Simulation summary

crystal  case  method  remark  migration barrier over 10 Å from the lowest-energy site [eV]
an extra Mo atom in amorphous SiOₓ with x = 1.75  charge 0, mean over cells  r2SCAN+rVV10 on r2SCAN geometries  not checked against measurements; the glass is a bond-switching model  2.13
Ag interstitial in a-SiOCN with 11% H  charge 0, mean over cells  HSE06 on r2SCAN geometries  not checked against measurements; the glass is a bond-switching model  1.12
an extra Rh atom in amorphous Nb2O5  charge +3, mean over cells  PBEsol on r2SCAN geometries  not checked against measurements; a learned potential made the glass  2.55
single interstitial Ni atom in a-GeO2  charge +2, mean over cells  r2SCAN+rVV10 on r2SCAN geometries  not checked against measurements; a learned potential made the glass  1.58
single interstitial Zn atom in a-Zr2Al2O7  charge +2, mean over cells  r2SCAN+rVV10 on r2SCAN geometries  not checked against measurements; a learned potential made the glass; a lower path may be missing  2.39
an extra Tl atom in fluorosilicate glass (SiOF) with 7% F  charge +1, mean over cells  PBEsol on r2SCAN geometries  not checked against measurements; the glass is a bond-switching model  0.99
single interstitial Ni atom in a-InGaZnO4  charge +2, mean over cells  DD-PBE0 on r2SCAN geometries  not checked against measurements; a learned potential made the glass  2.21
one additional W atom in normal-density a-SiO2 (bond-switching model)  charge +1, mean over cells  PBEsol on r2SCAN geometries  not checked against measurements; the glass is a bond-switching model; a lower path may be missing; an electronic state is unsure  2.54
extra Ni atom in porous organosilicate glass (SiCOH) with two methyl groups to three Si  charge 0, mean over cells  DD-PBE0 on r2SCAN geometries  not checked against measurements; the glass is a bond-switching model; a saddle is unconfirmed; an electronic state is unsure  1.73
single interstitial Al atom in a-Hf2Si2O5N2  charge +1, mean over cells  PBEsol on r2SCAN geometries  not checked against measurements; a learned potential made the glass; charge or spin leaves the guest in some cells; a lower path may be missing  3.40
single interstitial Zn atom in a-Nb2O5  charge +2, mean over cells  HSE06 on r2SCAN geometries  not checked against measurements; a learned potential made the glass  1.12
single interstitial Co atom in a-Nb2O5  charge 0, mean over cells  r2SCAN+rVV10 on r2SCAN geometries  not checked against measurements; a learned potential made the glass; charge or spin leaves the guest in some cells; an electronic state is unsure  1.02